Computed values

K4BaV2S8 [Ibam] by r2SCAN+rVV10 → Bader partial charge averaged over K sites 0.84 e, Bader partial charge averaged over Ba sites 1.49 e, Bader partial charge averaged over V sites 1.60 e, Bader partial charge averaged over S sites -1.01 e
HfCrB4 [Pbam] by DFT-r2SCAN → net magnetic moment μ 0.21 μB/atom
K2In2RuO6 [C2/m] by DFT-HSE06 → computed minimum direct energy gap 1.93 eV
Ru2Pt3 [R-3m] by DFT-r2SCAN (remark: metallic, and in good metals electrons carry most of the heat) → ratio of bulk modulus to shear modulus 2.70, longitudinal wave speed cL 4.91 km s⁻¹, S-wave velocity VS 2.44 km s⁻¹, Debye velocity 2.74 km s⁻¹, θD 334 K, minimum lattice thermal conductivity 0.91 W/mK
Ca10(PO4)6Te [P-3] by DFT-r2SCAN → G 42.9 GPa, modulus of elasticity in tension 111 GPa, Poisson's ratio ν 0.29, density 3.35 g/cc, bulk modulus 86.1 GPa, universal anisotropy factor AU 0.15
KGdPdO3 [C2/m] by DFT-r2SCAN → net magnetic moment μ 0.00 μB/atom
ScAuAl [P-62c] by DFT-r2SCAN → real dielectric function ε1(633 nm) -0.28, Im(ε) at 633 nm 21
Zn3In4 [P6/mmm] by DFT-r2SCAN → mean Bader atomic volume of zinc 17.5 Å³, mean Bader atomic volume of indium 24.5 Å³